When an O atom (bonded to 3 In and 1 Zn at 1.94 to 2.20 Å) in non-crystalline InGaZnO₄ (defect-free, quenched sample 5) is calculated with r2SCAN with semicore states (remark: such values missed their lab check; a learned potential made the glass), the quadrupole coupling C_Q of ¹⁷O is -1.94 MHz.